Calculated properties

When FeMn2Mo3W3Nb3 in Imm2 is calculated with DFT-r2SCAN (remark: doubtful), the mean nearest-neighbour (NN) distance of iron for a coordination number of 8 is 2.705 Å.